Within r²SCAN, Rh2PtBiO6 (Cmmm) is found to have a compression modulus of 214 GPa.
Within r²SCAN, millerite (NiS) is found to have a density of 5.43 g cm⁻³, an energy above the convex hull of competing phases of 32 meV per atom, a cohesive energy per atom of 4.26 eV per atom and a density of states at the Fermi level of 0.38 per eV per atom. In experiments on it, the density is 5.5 g/cm³ (millerite, specific gravity) and the cohesive energy is 4.12 eV per atom (millerite).
Mn23W6 (R-3m) was studied in r²SCAN, where its atomic volume equals 13.2 Å^3/atom.
Within G₀W₀@HSE06 with spin-orbit coupling, HgNaAs (P21/m) is found to have a signed inversion gap at the G0W0 level (negative when bands are inverted) of 2.27 eV, an energy margin of the topological classification (G0W0) of 2.27 eV and a lasting inversion energy from one-shot GW of 2.27 eV.
orthorhombic ZnSiN2 was studied in r²SCAN, where its calculated band-gap energy equals 3.87 eV.
Within diffusion Monte Carlo on cohesion (with LDA's fixed nodes, against r²SCAN+rVV10), Sb2TeS2O14 (C2/m) is found to have a DMC correction to E_coh of -0.17 eV per atom.
AlTaWO7 (Pnna) was studied in r²SCAN+rVV10, where its atomic volume equals 10.5 Å^3/atom.
WMgN2 (R3m) was studied in HSE06, where its calculated band-gap energy equals 1.68 eV.
Within r²SCAN, AlWNi2 (Pm-3m) (remark: the magnetic order is undecided) is found to have a magnetic moment of 0.10 Bohr magnetons per atom.
PtSb4Si4Te11 (P1) was studied in r²SCAN+rVV10, where its magnetic moment equals 0.00 Bohr magnetons per atom.
Within r²SCAN, In3Al2N5 (P21) is found to have a density of 5.87 g cm⁻³, an energy above the convex hull of competing phases of 24 meV per atom and a cohesive energy per atom of 4.52 eV per atom.
TiPtYTe5 (C2/m) was studied in r²SCAN+rVV10, where its density equals 7.17 g cm⁻³, its energy above the convex hull of competing phases equals 62 meV per atom, its cohesive energy per atom equals 4.40 eV per atom and its density of states at the Fermi level equals 0.17 per eV per atom.
Pd8Si (Cmmm) was studied in r²SCAN, where its formation energy per atom equals -0.27 eV per atom.
Sc2SbTe5 (I4/mmm) was studied in r²SCAN+rVV10, where its atomic volume equals 29.2 Å^3/atom.
Within diffusion Monte Carlo on cohesion (with LDA's fixed nodes, against r²SCAN), SrO (P63/mmc) is found to have a DMC correction to E_coh of -0.11 eV per atom.
Sc6Mn3Ni7Ga2 (C2/m) was studied in r²SCAN, where its atomic volume equals 14.6 Å^3/atom.